defect complex V_O + 2 H near the heterointerface of an amorphous SiO$_2$ film on amorphous InGaZnO$_4$, 1.6 Å into the a-SiO$_2$ from interface 1 | HSE (remark: one site in one model; the passivant doesn't stay bonded at the defect; binding against interstitial H probably comes from the glass's unlike sites, not an attraction; includes a wider rearrangement of the stack; its depth differs with its charge; not checked against measurements) | E$_b$ (positive = bound) vs. 2 isolated interstitial H atoms 4.1 Å into a-SiO$_2$, E$_F$ at midgap of a-InGaZnO$_4$: 1.06 eV